DFT results

Crystal, Space group, Theory, Log moment slope with log volume, Hydrostatic bulk modulus [GPa]
ZnAgTi2, P4/mmm, r2SCAN meta-GGA, 0.97, 115
SnNiCu2S4, C2, r2SCAN meta-GGA, 0.58, 75.9
Sn3Ru2CoSc3, P-62m, r2SCAN meta-GGA, 1.92, 126
Zr2ScBa3O9, P-3m1, r2SCAN meta-GGA, 0.39, 148
Pt3Ni, Cmmm, r2SCAN meta-GGA, 1.29, 242
AlRu3Ta2, P4/mmm, r2SCAN meta-GGA, 6.98, 247
PtPd4, R-3m, r2SCAN meta-GGA, 1.51, 199
Zn2Ni6B, Fm-3m, r2SCAN meta-GGA, 2.07, 197
Co4La5, C2/m, r2SCAN meta-GGA, 0.95, 29.6
NiGdGe, Pnma, r2SCAN meta-GGA, 0.02, 104
Zn2Zr4C, Fd-3m, r2SCAN meta-GGA, 0.40, 130
Pd6NiMn2, Fmmm, r2SCAN meta-GGA, 0.44, 160
Sc6SiTe2, Pnma, r2SCAN meta-GGA, 3.28, 74.5
Al6MnSi2, P-62m, r2SCAN meta-GGA, 3.87, 89.1
Ag2Pd3, R-3m, r2SCAN meta-GGA, 0.98, 147
MoCo3Ni4, I4/mmm, r2SCAN meta-GGA, 1.15, 219